Simulation summary

Formula	Symmetry	System	Method	Result
ordered Mg₀.₅Zn₂.₅Hf₂(110) surface	#123	thickness t = 9.1 Å	optPBE-vdW	N(E) within ~0.2 eV of EF 0.813 states/eV per atom
Ca₂NH(112̄0) surface	#166	thickness t = 10.6 Å	PBEsol	E_vac − E_CBM 1.53 eV